First-principles data

Within rev-vdW-DF2, (CH₃)₂NNH₂* dissociation to N(CH₃)₂* + NH₂* on Mo(110) with 2.3 acac/nm² preadsorbed (1.75 nm² cell, acac: acetylacetonate) (remark: the layer has a lower arrangement that the search missed) is found to have a TS bond distance of the cleaving N–N bond of 1.84 Å, an imaginary frequency of the transition state (magnitude, rigid slab) of 507 cm^-1, a q_Bader(ads) at the TS of -0.19 e and a ΔE_ZPE‡ for the forward reaction of -0.11 eV.